First-principles data

According to Boltzmann equation in r2SCAN+U, Ra2U2O7 [Imma] (temperature: 600) (remark: without scattering by spins) has a mean phonon thermal conductivity κph at 600 K calculated using r2SCAN with a Hubbard U correction of 1.17 W/m-K, a κ_lat along the lowest-conductivity axis (T = 600 K, BTE, r²SCAN+U) of 1.12 W/m-K and a r2SCAN+U Boltzmann-transport phonon thermal conductivity anisotropy factor (highest/lowest direction) at T = 600 K of 1.08.
At the Boltzmann equation in r2SCAN+U level, corundum-type chromium sesquioxide (temperature: 600) (remark: without scattering by spins) shows a mean phonon thermal conductivity κph at 600 K calculated using r2SCAN with a Hubbard U correction of 23.6 W/m-K, a κ_lat along the lowest-conductivity axis (T = 600 K, BTE, r²SCAN+U) of 21.85 W/m-K and a r2SCAN+U Boltzmann-transport phonon thermal conductivity anisotropy factor (highest/lowest direction) at T = 600 K of 1.24.
According to Boltzmann equation in r2SCAN+U, CmVO4 [P2_1/c] (temperature: 600) (remark: without scattering by spins) has a mean phonon thermal conductivity κph at 600 K calculated using r2SCAN with a Hubbard U correction of 1.38 W/m-K, a κ_lat along the lowest-conductivity axis (T = 600 K, BTE, r²SCAN+U) of 1.29 W/m-K and a r2SCAN+U Boltzmann-transport phonon thermal conductivity anisotropy factor (highest/lowest direction) at T = 600 K of 1.19.
According to Boltzmann equation in r2SCAN+U, actinium vanadium oxide (AcVO4) [P2_1/c] (temperature: 600) has a mean phonon thermal conductivity κph at 600 K calculated using r2SCAN with a Hubbard U correction of 1.45 W/m-K, a κ_lat along the lowest-conductivity axis (T = 600 K, BTE, r²SCAN+U) of 1.32 W/m-K, a r2SCAN+U Boltzmann-transport phonon thermal conductivity anisotropy factor (highest/lowest direction) at T = 600 K of 1.27, a mean relative phonon linewidth at 600 K (BTE, r2SCAN+U) of 5.58 % and a coherence fraction κC/κL at 600 K (r2SCAN+U, BTE) of 30.25 %.
At the Boltzmann equation in r2SCAN+U level, lanthanum chromium oxide (LaCr3O6) [C2/m] (temperature: 600) (remark: without scattering by spins) shows a mean phonon thermal conductivity κph at 600 K calculated using r2SCAN with a Hubbard U correction of 8.80 W/m-K, a κ_lat along the lowest-conductivity axis (T = 600 K, BTE, r²SCAN+U) of 5.78 W/m-K and a r2SCAN+U Boltzmann-transport phonon thermal conductivity anisotropy factor (highest/lowest direction) at T = 600 K of 2.03.